First-principles data

1. Cu2MgSiS4 [Pmn21], interstitial N: r2SCAN, against HSE06's band edges defect's acceptor level, above the valence-band top 1.45 eV, defect's deepest level, from the nearer band edge 1.45 eV
2. Zr-Zn-Ga compound Zr2Zn3Ga3 [Pmmm]: r²SCAN volume 16.4 Å³/atom
3. O7Si2SrTi [Cmcm]: r²SCAN density 3.68 g/cm³, energy above competing phases 13 meV/atom, cohesive energy 6.46 eV/atom
4. rubidium lithium aluminum hydride (Rb2LiAlH6) [P-3m1]: r2SCANh net moment 0.00 μB/atom
5. Hf6NiSb2 [P-62m], (10-10) surface, no spin: r²SCAN work function 4.10 eV
6. Zr6Co7Al16 [Fm-3m], (110) surface: r²SCAN surface energy 2.01 J/m2
7. yttrium gold antimonide (Y15Au16Sb) [Fm-3m]: r²SCAN net moment 0.00 μB/atom
8. iron molybdenum sulfide (FeMo7S16) [P-6m2]: r2SCAN+rVV10 volume 18.0 Å³/atom
9. Ga16Ge7N32PoZn8 [I-42m]: r2SCANh calculated band gap with spin-orbit coupling 1.52 eV, density 6.32 g/cm³, energy above competing phases 89 meV/atom
10. SbTe2Y3 [I4/mmm]: r2SCAN+rVV10 elongation of the equilibrium shape 1, flatness of the equilibrium shape 1.204, share of the equilibrium shape on its main form of face 62 %, mean surface energy of the equilibrium shape 0.58 J/m², formation energy of a 5 nm particle -1.378 eV per atom
11. trimagnesium dinitride (Mg3N2) [Ia-3]: r2SCAN+rVV10 net moment 0.00 μB/atom
12. titanium tin oxide (TiSnO4) [Cmmm]: HSE06 with spin-orbit coupling where it matters, at 300 K density-of-states mass of the electrons in HSE06 0.67 mₑ